Bi2CuRb5 in No. 166 was studied in PBEsol, where its bulk modulus B0 equals 14 GPa. Pd_{Pt} in PtRh7 in No. 225 (on 1 of 4 sublattice sites) was studied in optB86b-vdW (remark: doubtful: it includes the strain energy of another functional's geometry), where its substitution energy E_sub equals 0.4 eV. Within HSE06, the (110) surface of Ir4PtAl5 in P4/mmm (4.1 Å film) is found to have a calculated band gap Eg of 0.0 eV. Va_{Hf}^0 in a sheet of VHfS2Se2 (36-atom cell, μi = μi(pure element)) was studied in HSE06 (remark: doubtful: it includes the strain energy of another functional's geometry), where its formation energy E_f equals 8.2 eV. Within PBEsol+DMFT, Ga2Co2Sr in No. 129 is found to have a largest paramagnetic-state d-shell local moment at long times of 0.237 μ_B, a largest unscreened (instantaneous) d-shell local moment of 1.418 μ_B and a quasiparticle mass enhancement of 1.464. Within LDA, N_{O} in Ru2SrO6 in No. 162 (on 1 of 18 sublattice sites) is found to have a calculated E_gap (HOMO-LUMO) of 0.000 eV. Within LDA, NaCrF6 in Fm-3m is found to have a density of electronic states g(E) within roughly 0.2 eV on either side of the Fermi level of 0.960 states/eV per atom, a spin polarization near EF of 100 % and a largest local magnetic moment (spin contribution) of 0.925 μ_B. A (110)-oriented slab of CuSr2 (around 8 angstroms thick, outermost copper swapped out for magnesium) was studied in HSE06, where its density of electronic states g(E) within roughly 0.2 eV on either side of the Fermi level equals 1.046 states/eV per atom. Within PET-OMAD-S (machine-learned potential), AlInV4C2 in No. 187 is found to have a G_Hill of 105.7 GPa, a VRH-averaged elastic modulus E of 260.2 GPa, a c11 of 288.5 GPa, a c12 of 94.85 GPa, a c13 of 96.26 GPa and a c33 of 299.4 GPa. Within PBEsol, Cr3KO8 in No. 2 (remark: doubtful: it relaxed to a cell whose proportions differ from the given one's by over 8%) is found to have a calculated largest gap near EF of 0.287 eV and a calculated E_gap (HOMO-LUMO) of 0.287 eV. Within r2SCAN, Cr2C in No. 70 is found to have a ρ of 7.298 g/cc, a mean nearest-neighbor separation of 2.115 angstrom, an a of 4.093 angstrom, a unit cell dimension b of 7.360 angstrom, a c-axis length of 14.02 angstrom and an average nearest-neighbor distance around C (CN = 10) of 2.134 angstrom. Within HSEsol, Au_{Ir} (site 2 of 2) in Ir6CrTi in No. 187 (on 1 of 18 sublattice sites) is found to have a density of electronic states g(E) within roughly 0.4 eV on either side of the Fermi level of 0.406 states/eV per atom. Within PBEsol, PtZrSi in No. 189 is found to have a G_Hill of 91.79 GPa, a VRH-averaged elastic modulus E of 238.3 GPa, a c11 of 310.4 GPa, a c12 of 142.2 GPa, a c13 of 142.4 GPa and a c33 of 296.9 GPa. Within r2SCAN, SnAg2Ca in No. 59 (remark: doubtful: it relaxed to a cell whose proportions differ from the given one's by over 8%; without LO-TO splitting) is found to have an ω_max(Γ) of 181 cm^-1. Within r2SCAN, Lu_{Sc} in CrScS3 in No. 148 (on 1 of 6 sublattice sites) is found to have an a of 6.270 angstrom, a c-axis length of 16.99 angstrom, a mean dopant-site bond length (CN = 6) of 2.648 angstrom and a relative change in mean atomic volume of 1.099 %. A (11-20)-oriented slab of InCdPSe (roughly 8 angstroms thick, using the ordered phase's crystallographic axes, outermost phosphorus atoms replaced by antimony) was studied in HISS, where its calculated direct gap Eg,dir equals 2.267 eV.